compound & space group & system & theory & result & experiment \\
\hline
H$_2$O$_2$Sr & #62 & - & HSE06+D3 & ΔH$_f$ -1.97 eV atom⁻¹ & formation enthalpy = -959 kJ/mol, or -1.988 eV/atom (298 K) \\
ruarsite (AsRuS) & - & - & DFT-r2SCAN & ΔH$_f$ -0.60 eV atom⁻¹ & - \\
BeGa$_2$La$_2$O$_7$ & #113 & - & DFT-HSE06 & calculated bandgap 5.53 eV & - \\
scheelite-type MoO$_4$Sr & #88 & neutral O vacancy & DFT-HSE06 & vacancy-induced Δμ$_{tot}$ 0.00 μ_B & - \\